According to r2SCAN, CuNi2Ti (space group Pmmn) has an rms vibrational amplitude of Ti in the a direction at 298 K of 0.071 Å, a root-mean-square displacement of titanium atoms along b at 298 K of 0.067 Å, an rms vibrational amplitude of titanium in the c direction at 298 K of 0.073 Å, an rms vibrational amplitude of Ni in the a direction at 298 K of 0.072 Å, a root-mean-square displacement of nickel atoms along b at 298 K of 0.072 Å and an rms vibrational amplitude of nickel in the c direction at 298 K of 0.072 Å.
At the r2SCAN level, HfRuIrIn (space group F-43m) shows a temperature coefficient of resistance (TCR) at 300 K of 0.36 % per K, a resistivity ρ at T = 77 K of 2.2 μΩ cm, a ρ_wire (8 nm, 300 K, best of three axes) of 110 μΩ cm, a current-weighted MFP at 300 K of 91 nm, a transport relaxation time τ_tr (Drude model, 300 K) of 140 fs and an electronic thermal conductivity from the Wiedemann–Franz law at 300 K of 52 W/m-K.
According to r2SCAN, Hf2ZrN4 (space group Cmcm) has an rms vibrational amplitude of N in the a direction at 298 K of 0.061 Å, a root-mean-square displacement of nitrogen atoms along b at 298 K of 0.063 Å and an rms vibrational amplitude of nitrogen in the c direction at 298 K of 0.072 Å.
According to r2SCAN, Ba2ScGaO5 (space group Imma) (at 300 K) has a cubic anharmonic force as a percentage of the harmonic force at classical thermal displacements of 17, a percentage contribution of four-phonon processes to the scattering of heat-carrying phonons of 12 and a 100 × κ_C/(κ_P + κ_C) of 15.